First-principles data

We ran DFT-r2SCAN on the (010) surface of Mn5Al (Cmmm) and found that its N2 adsorption energy ΔE_ads in the molecular state from r2SCAN is -1.47 eV. We ran DFT-r2SCAN on the (041) surface plane of LaCu4Si2 (Cmmm) and found that its N2 adsorption energy ΔE_ads in the molecular state from r2SCAN is -0.27 eV. When the (110) surface of Nb3Tc (P4/mmm) is calculated with DFT-r2SCAN, the N2 adsorption energy ΔE_ads in the molecular state from r2SCAN is -3.35 eV.